Relaxed structures from a DFT study of the step O-H* + SiMe3(NEt2) → O-SiMe2(NEt2)* + CH4 on amorphous SiO2 with 4.1 OH per nm²

They can include metastable forms, forms that only their symmetry keeps from distorting, and reference structures, such as a clean host or a free molecule. Many lattices were held, and may come from another functional. Learned potentials proposed many of the starting structures, and made any amorphous part.

A slab (6 C, 27 H, 1 N, 60 O and 30 Si atoms), relaxed in r2SCAN+rVV10 with the first 34 atoms held:
124
Lattice="12.0481 0 0 -0.1842 12.0409 0 0 0 23" pbc="T T F"
H 6.495 8.504 4.75
H 5.891 4.253 4.939
H 1.397 2.37 4.971
H 11.44 11.547 4.986
O 0.269 11.59 5.368
O 0.771 2.226 5.683
O 8.161 3.645 5.842
H 10.634 4.226 5.962
Si 6.606 3.958 6.186
Si 6.571 8.685 6.199
Si 0.771 0.764 6.404
O 7.192 10.182 6.494
H 2.94 4.14 6.634
Si 9.444 3.98 6.777
O 7.549 7.546 6.842
O 5.076 8.57 6.836
O 5.941 2.668 6.898
O 2.237 0.405 6.96
O 6.488 5.182 7.231
O 9.145 0.083 7.454
O 11.695 0.874 7.534
O 9.067 5.368 7.56
O 3.884 10.753 7.625
O 9.703 2.679 7.701
Si 7.654 6.183 7.718
Si 7.948 10.878 7.75
Si 3.326 0.06 8.096
Si 10.2 1.178 8.051
Si 4.285 9.267 8.062
O 8.806 9.659 8.397
O 2.968 8.441 8.585
O 6.863 11.426 8.851
O 5.329 9.28 9.312
O 2.308 11.819 9.435
Si 3.015 4.287 8.073
O 2.993 5.882 8.21
O 4.469 1.166 8.41
Si 5.364 2.517 8.419
O 4.386 3.752 8.74
O 1.809 3.547 8.868
O 7.321 6.414 9.287
Si 2.841 7.019 9.316
O 6.525 2.618 9.558
O 10.351 1.099 9.652
O 1.387 6.799 10.007
Si 9.187 9.477 9.974
O 11.731 3.291 10.276
O 4.125 7.023 10.322
O 10.662 10.008 10.299
Si 1.301 3.299 10.387
O 9.033 3.193 10.499
O 8.997 7.96 10.462
Si 7.099 11.497 10.457
Si 10.447 2.384 10.644
Si 7.656 7.077 10.718
Si 4.957 8.394 10.658
O 7.964 0.865 10.798
Si 7.608 2.44 10.756
Si 2.003 0.267 10.893
O 8.159 10.358 10.859
O 1.935 1.904 10.965
O 0.333 11.762 11.148
O 6.401 7.987 11.241
O 1.735 4.573 11.329
Si 1.182 6.11 11.468
O 5.846 11.338 11.47
O 3.968 9.25 11.601
Si 11.4 10.582 11.619
O 7.948 6.048 11.922
O 2.757 11.612 12.025
O 10.712 1.87 12.139
O 11.735 6.068 12.098
O 0.159 9.307 12.206
O 7.128 2.783 12.263
O 1.963 7.174 12.432
Si 3.361 10.259 12.711
O 10.363 11.283 12.68
Si 1.152 8.415 13.14
Si 5.939 11.296 13.123
Si 10.308 0.77 13.248
H 8.019 10.472 13.277
H 1.069 2.436 13.456
H 3.506 2.383 13.496
Si 8.267 6.458 13.479
O 9.752 7.138 13.499
O 8.754 1.015 13.604
Si 7.365 1.89 13.628
Si 11.222 6.485 13.609
O 2.273 9.471 13.634
O 7.129 10.294 13.607
O 6.22 0.75 13.69
O 4.562 10.684 13.689
H 1.699 4.04 13.778
H 7.07 8.356 13.861
O 7.156 7.423 14.114
C 1.589 3.036 14.21
O 0.193 7.635 14.2
O 8.35 5.111 14.392
O 11.25 1.006 14.515
C 2.981 2.466 14.451
H 9.278 4.921 14.638
O 11.072 5.186 14.559
H 11.682 4.403 14.741
H 7.505 3.743 14.811
H 2.947 1.47 14.898
O 7.231 2.808 14.927
H 3.582 3.111 15.096
N 0.682 3.152 15.37
Si 11.841 1.718 15.874
H 1.746 4.86 15.906
H 1.346 12.003 15.949
C 1.166 4.083 16.419
H 9.819 3.019 16.462
C 0.802 0.367 16.657
H 0.294 4.591 16.848
H -0.051 11.587 16.935
C 10.454 2.283 16.963
H 9.817 1.435 17.231
H 2.831 2.897 17.19
H 1.342 0.677 17.553
C 1.994 3.493 17.554
H 10.816 2.729 17.894
H 1.385 2.861 18.206
H 2.395 4.303 18.17

A slab (6 C, 27 H, 1 N, 60 O and 30 Si atoms), relaxed in rev-vdW-DF2 with the first 34 atoms held:
124
Lattice="12.0481 0 0 -0.1842 12.0409 0 0 0 23" pbc="T T F"
H 6.495 8.504 4.75
H 5.891 4.253 4.939
H 1.397 2.37 4.971
H 11.44 11.547 4.986
O 0.269 11.59 5.368
O 0.771 2.226 5.683
O 8.161 3.645 5.842
H 10.634 4.226 5.962
Si 6.606 3.958 6.186
Si 6.571 8.685 6.199
Si 0.771 0.764 6.404
O 7.192 10.182 6.494
H 2.94 4.14 6.634
Si 9.444 3.98 6.777
O 7.549 7.546 6.842
O 5.076 8.57 6.836
O 5.941 2.668 6.898
O 2.237 0.405 6.96
O 6.488 5.182 7.231
O 9.145 0.083 7.454
O 11.695 0.874 7.534
O 9.067 5.368 7.56
O 3.884 10.753 7.625
O 9.703 2.679 7.701
Si 7.654 6.183 7.718
Si 7.948 10.878 7.75
Si 3.326 0.06 8.096
Si 10.2 1.178 8.051
Si 4.285 9.267 8.062
O 8.806 9.659 8.397
O 2.968 8.441 8.585
O 6.863 11.426 8.851
O 5.329 9.28 9.312
O 2.308 11.819 9.435
Si 3 4.283 8.076
O 2.931 5.889 8.198
O 4.474 1.169 8.43
Si 5.365 2.531 8.434
O 4.388 3.782 8.763
O 1.796 3.511 8.865
O 7.31 6.399 9.302
Si 2.82 7.018 9.33
O 6.529 2.637 9.581
O 10.351 1.099 9.668
O 1.358 6.827 10.045
Si 9.202 9.464 9.98
O 11.73 3.314 10.303
O 4.128 6.993 10.326
O 10.688 10.004 10.305
Si 1.31 3.297 10.409
O 9.03 3.22 10.54
O 9.025 7.933 10.474
Si 7.1 11.492 10.472
Si 10.445 2.39 10.673
Si 7.663 7.059 10.742
Si 4.956 8.381 10.667
O 7.967 0.867 10.839
Si 7.599 2.454 10.8
Si 2.024 0.26 10.918
O 8.168 10.345 10.88
O 1.959 1.906 11.006
O 0.345 11.76 11.196
O 1.766 4.577 11.35
O 6.408 7.989 11.269
Si 1.18 6.111 11.51
O 5.844 11.319 11.499
O 3.944 9.226 11.618
Si 11.4 10.572 11.659
O 7.945 6.027 11.964
O 11.725 6.051 12.149
O 2.793 11.618 12.061
O 10.727 1.878 12.18
O 7.101 2.799 12.313
O 0.142 9.28 12.261
O 1.978 7.16 12.494
O 10.342 11.272 12.721
Si 3.372 10.244 12.753
Si 1.152 8.403 13.21
Si 5.964 11.273 13.165
Si 10.315 0.776 13.301
H 8.072 10.456 13.299
H 3.546 2.372 13.533
H 1.1 2.452 13.502
Si 8.247 6.451 13.538
O 9.741 7.143 13.567
O 6.208 0.737 13.744
O 8.758 1.041 13.68
Si 7.345 1.903 13.693
Si 11.213 6.464 13.676
O 2.27 9.479 13.702
O 7.178 10.278 13.65
O 4.592 10.631 13.743
H 1.758 4.057 13.84
H 7.067 8.37 13.93
O 7.119 7.419 14.17
C 1.632 3.043 14.266
O 0.198 7.613 14.286
C 3.022 2.449 14.5
O 8.339 5.097 14.463
O 11.287 0.992 14.564
O 11.051 5.147 14.62
H 9.286 4.907 14.696
H 11.691 4.365 14.812
H 2.978 1.438 14.934
H 7.48 3.759 14.893
O 7.176 2.818 15.004
H 3.642 3.08 15.154
N 0.717 3.165 15.429
Si 11.874 1.712 15.938
H 1.777 4.887 15.971
H 1.404 11.997 16.005
H 9.819 2.997 16.53
C 1.205 4.093 16.487
C 0.847 0.354 16.718
H 0.326 4.593 16.931
C 10.476 2.271 17.036
H -0.009 11.561 16.988
H 2.912 2.93 17.24
H 9.854 1.406 17.318
H 1.382 0.667 17.626
C 2.054 3.505 17.615
H 10.844 2.733 17.967
H 2.441 4.325 18.242
H 1.46 2.848 18.27

A slab (6 C, 27 H, 1 N, 60 O and 30 Si atoms), relaxed in PBEsol with the first 34 atoms held:
124
Lattice="12.0481 0 0 -0.1842 12.0409 0 0 0 23" pbc="T T F"
H 6.495 8.504 4.75
H 5.891 4.253 4.939
H 1.397 2.37 4.971
H 11.44 11.547 4.986
O 0.269 11.59 5.368
O 0.771 2.226 5.683
O 8.161 3.645 5.842
H 10.634 4.226 5.962
Si 6.606 3.958 6.186
Si 6.571 8.685 6.199
Si 0.771 0.764 6.404
O 7.192 10.182 6.494
H 2.94 4.14 6.634
Si 9.444 3.98 6.777
O 7.549 7.546 6.842
O 5.076 8.57 6.836
O 5.941 2.668 6.898
O 2.237 0.405 6.96
O 6.488 5.182 7.231
O 9.145 0.083 7.454
O 11.695 0.874 7.534
O 9.067 5.368 7.56
O 3.884 10.753 7.625
O 9.703 2.679 7.701
Si 7.654 6.183 7.718
Si 7.948 10.878 7.75
Si 3.326 0.06 8.096
Si 10.2 1.178 8.051
Si 4.285 9.267 8.062
O 8.806 9.659 8.397
O 2.968 8.441 8.585
O 6.863 11.426 8.851
O 5.329 9.28 9.312
O 2.308 11.819 9.435
Si 3.013 4.287 8.086
O 2.968 5.892 8.198
O 4.471 1.17 8.412
Si 5.367 2.526 8.427
O 4.398 3.776 8.764
O 1.81 3.54 8.894
O 7.318 6.396 9.299
Si 2.835 7.017 9.332
O 6.529 2.614 9.572
O 10.362 1.093 9.661
O 1.378 6.798 10.039
Si 9.189 9.468 9.982
O 11.733 3.307 10.301
O 4.129 7.003 10.336
O 10.67 9.999 10.326
Si 1.309 3.299 10.425
O 9.038 3.208 10.519
O 9.017 7.937 10.46
Si 7.101 11.49 10.469
Si 10.451 2.382 10.661
Si 7.661 7.067 10.735
Si 4.957 8.388 10.664
O 7.991 0.856 10.813
Si 7.614 2.434 10.774
Si 2.014 0.259 10.91
O 8.152 10.337 10.885
O 1.947 1.901 11.01
O 0.338 11.754 11.169
O 6.406 7.988 11.256
O 1.751 4.564 11.388
Si 1.19 6.108 11.514
O 5.847 11.354 11.501
O 3.968 9.238 11.626
Si 11.407 10.57 11.659
O 7.945 6.048 11.962
O 11.735 6.07 12.143
O 2.774 11.61 12.05
O 10.73 1.87 12.165
O 7.115 2.783 12.281
O 0.163 9.288 12.253
O 1.993 7.164 12.481
Si 3.372 10.252 12.746
O 10.382 11.274 12.744
Si 1.164 8.401 13.194
Si 5.952 11.307 13.162
Si 10.324 0.778 13.288
H 8.045 10.5 13.325
Si 8.262 6.5 13.523
O 9.755 7.189 13.525
O 8.758 1.001 13.641
Si 7.376 1.907 13.662
Si 11.212 6.486 13.662
O 2.286 9.47 13.693
O 7.147 10.294 13.651
O 4.575 10.681 13.737
O 6.218 0.765 13.758
H 1.193 2.521 13.761
H 7.096 8.437 13.899
H 3.61 2.725 14.131
H 1.628 4.206 14.058
O 7.152 7.485 14.149
O 0.209 7.621 14.274
C 1.555 3.212 14.544
O 8.367 5.16 14.462
O 11.267 1.049 14.565
O 11.009 5.182 14.604
H 9.339 4.999 14.668
H 7.593 3.816 14.784
O 7.289 2.868 14.942
H 11.618 4.356 14.9
C 2.942 2.799 15.005
H 2.943 1.818 15.507
N 0.49 3.299 15.57
H 3.389 3.538 15.689
Si 11.704 1.771 15.986
H 1.56 0.18 16.146
H 1.434 5.028 16.264
H 9.436 2.718 16.403
C 0.821 4.213 16.694
C 0.734 0.493 16.806
C 10.211 2.206 16.999
H 11.927 4.692 17.019
H -0.064 11.638 17.008
H 9.756 1.284 17.398
H 2.443 3.084 17.646
H 1.166 0.831 17.76
H 10.468 2.847 17.86
C 1.522 3.626 17.91
H 0.866 2.936 18.467
H 1.793 4.442 18.601
